Computed values

With HSE06, with the vacuum from r2SCAN+rVV10, we obtain for ZrNF (0 0 1) in P-421m, tetragonal a HSE06 ionization potential of the most stable surface of 8.70 eV and a depth of the HSE06 conduction band minimum below the vacuum level of 5.59 eV.